DFT results

| Crystal | Case | Method | Remark | IR intensity per cell with the field normal to the surface [km/mol] |
|---|---|---|---|---|
| α-cristobalite SiO₂(101) with a single-silanol density of 4.9 nm⁻² | band of the rock of CH2 bonded to C and Zn (mixed with the rock of CH3 bonded to C; one mode per cell) at the reacting site after the step Hf-O-H* + ZnEt2 → Hf-O-ZnEt* + C2H6 (earlier: HfCl4 binds at O-H and loses Cl as HCl, then H2O replaces the grafted group's Cl with OH, releasing HCl (three times)), in-plane cell area of 1.6 nm² | rev-vdW-DF2 | not checked against measurements; the product may have lower forms | 2.0 |